Simulation summary

Compound	Symmetry	System	Method	Remark	Result
rhombohedral PdHg2Zn2	R-3m, rhombohedral	-	PBEsol+SOC	-	DOS near E_F (about ±0.2 eV) 0.263 states/eV per atom
Pt2Cu3Ag2	R3m	-	SOGGA11	-	DOS near E_F (about ±0.2 eV) 0.367 states/eV per atom
rhombohedral Ca2Au3P	R-3m, rhombohedral	in the unit cell of Ca2Rh3P	MS0	-	DOS near E_F (about ±0.2 eV) 0.322 states/eV per atom
tetragonal Au2SnSb	P4/mmm, tetragonal	uniaxially strained by +1.6% along [110]	PBEsol+D3	-	DOS near E_F (about ±0.2 eV) 0.456 states/eV per atom; mean Fermi speed 11.12 10⁵ m/s
rhombohedral PtC	R-3m, rhombohedral	-	r2SCAN+rVV10	-	DOS near E_F (about ±0.2 eV) 0.388 states/eV per atom; mean Fermi speed 7.315 10⁵ m/s
orthorhombic PtSn4	Ccce, orthorhombic	+0.75% shear deformation between [010] and [001]	DFT (LDA)	-	DOS near E_F (about ±0.2 eV) 0.328 states/eV per atom
tetragonal Ti5W2	I4/mmm, tetragonal	-	DFT (r2SCAN)	-	DOS near E_F (about ±0.2 eV) 1.530 states/eV per atom
Ti2InAl	P4/mmm	-0.8% biaxial strain in the (100) plane	r2SCAN+SOC	-	DOS near E_F (about ±0.2 eV) 0.748 states/eV per atom; mean Fermi speed 3.360 10⁵ m/s; strain energy per atom 1.701 meV atom⁻¹; mean biaxial stress (tension positive) -1.941 GPa
MnFe3PtNi	Pm	-	DFT (PBEsol)	-	DOS near E_F (about ±0.2 eV) 1.267 states/eV per atom; DOS spin polarization near E_F 16.41 %; maximum site-projected spin moment 2.498 μ_B
tetragonal Mn5Ir4	I4/mmm, tetragonal	-	HSE12s	not the ground state	DOS near E_F (about ±0.2 eV) 0.565 states/eV per atom; DOS spin polarization near E_F 15.57 %; maximum site-projected spin moment 4.457 μ_B
tetragonal NiPd5Si3	I-4m2, tetragonal	-	DFT (r2SCAN)	-	DOS near E_F (about ±0.2 eV) 0.475 states/eV per atom; second-order elastic constant C11 245.0 GPa; second-order elastic constant C12 139.9 GPa; second-order elastic constant C13 136.2 GPa; second-order elastic constant C33 263.0 GPa; second-order elastic constant C44 43.48 GPa
Sc2Co3Sn2	R3m	-	DFT (PBEsol)	-	DOS near E_F (about ±0.2 eV) 0.701 states/eV per atom